Task: estimate the PBEsol result for Si: silicon with 1 B and 2 Sb added, and 2 Si removed, structure 87efaa.
Answer: E − E_initial -0.25 eV